Q: What does r²SCAN+U give for WO3 (I23, No. 197)?
A: The shear elastic modulus is 30 GPa and the Young's modulus is 73 GPa.

Q: What does DFT-r2SCAN give for Li8Sr3Ca3Si4N12 (P2)?
A: The shear elastic modulus is 71 GPa and the Young's modulus is 172 GPa.

Task: estimate the DFT-r2SCAN result for Ta3SnS6 (P6_3/mcm, No. 193).
Answer: shear elastic modulus 47 GPa and Young's modulus 115 GPa

Q: What does r²SCAN+U give for MgNiSi2O6 (P21/c)?
A: The shear elastic modulus is 76 GPa and the Young's modulus is 189 GPa.

Q: What does DFT-r2SCAN give for Sb3O3(BO3) (P-1)?
A: The shear elastic modulus is 17 GPa and the Young's modulus is 42 GPa.

Q: What does DFT-r2SCAN give for TaCr2C2As (P63/mmc)?
A: The shear elastic modulus is 123 GPa and the Young's modulus is 308 GPa.

Q: What does r²SCAN+U give for MgMoO3 (P-1)?
A: The shear elastic modulus is 72 GPa and the Young's modulus is 188 GPa.

Q: What does DFT-r2SCAN give for Cu3Ba4Si (Amm2, No. 38)?
A: The shear elastic modulus is 8 GPa and the Young's modulus is 21 GPa.

Task: estimate the r²SCAN+U result for WCu16Gd7O32 (C2, No. 5).
Answer: shear elastic modulus 68 GPa and Young's modulus 181 GPa

Q: What does DFT (LDA) give for Ga2Ni3Sb (P6/mmm, No. 191)?
A: The shear elastic modulus is 68 GPa and the Young's modulus is 179 GPa.

Task: estimate the DFT-r2SCAN result for Sc2Rh3Bi2 (I4/mmm).
Answer: shear elastic modulus 31 GPa and Young's modulus 79 GPa

Task: estimate the DFT-r2SCAN result for Na2Ba2O6 (C2/m, No. 12).
Answer: shear elastic modulus 33 GPa and Young's modulus 85 GPa

Task: estimate the r²SCAN+rVV10 result for Ta2AlGd2RbO10 (P2_1/c, No. 14).
Answer: shear elastic modulus 53 GPa and Young's modulus 136 GPa

Q: What does r²SCAN+rVV10 give for Os3Sb2S4 (P2_1/c, No. 14)?
A: The shear elastic modulus is 93 GPa and the Young's modulus is 233 GPa.

Task: estimate the DFT-r2SCAN result for Al4Mg19Sr6 (F-43m, No. 216).
Answer: shear elastic modulus 25 GPa and Young's modulus 59 GPa

Q: What does r²SCAN+rVV10 give for MoCuCd6As16 (I222)?
A: The shear elastic modulus is 18 GPa and the Young's modulus is 49 GPa.

Q: What does DFT-r2SCAN give for W2NiRu (Pmmn)?
A: The shear elastic modulus is 124 GPa and the Young's modulus is 328 GPa.

Q: What does DFT-r2SCAN give for Os4ZrY (P6_3mc, No. 186)?
A: The shear elastic modulus is 74 GPa and the Young's modulus is 202 GPa.

Task: estimate the DFT-r2SCAN result for Ca3P2 (Ia-3, No. 206).
Answer: shear elastic modulus 19 GPa and Young's modulus 50 GPa

Q: What does r²SCAN+U+rVV10 give for Co5Te3O12 (P3, No. 143)?
A: The shear elastic modulus is 33 GPa and the Young's modulus is 84 GPa.

Task: estimate the DFT-r2SCAN result for Pd2La2Ca (R-3, No. 148).
Answer: shear elastic modulus 15 GPa and Young's modulus 41 GPa

Task: estimate the DFT-r2SCAN result for Zr57O23 (P321, No. 150).
Answer: shear elastic modulus 74 GPa and Young's modulus 191 GPa

Task: estimate the DFT-PBEsol result for Co2GaGe2 (P-3m1).
Answer: shear elastic modulus 65 GPa and Young's modulus 172 GPa

Q: What does DFT-r2SCAN give for Nb4Ta2CuBa4CsO20 (Pm, No. 6)?
A: The shear elastic modulus is 39 GPa and the Young's modulus is 100 GPa.